Computed values

r2SCAN+rVV10 run on Rb3CePr2S6 (space group C2/m) finished: minimum cerium–sulfur bond distance d_min = 2.88 Å, minimum praseodymium–sulfur bond distance d_min = 2.89 Å, minimum rubidium–sulfur bond distance d_min = 3.34 Å
r2SCAN run on CuCa₂P₂ (space group C2/m) finished: 450 nm reflectance = 39 %, 550 nm reflectance = 37 %, 633 nm reflectance = 34 %, 650 nm reflectance = 35 %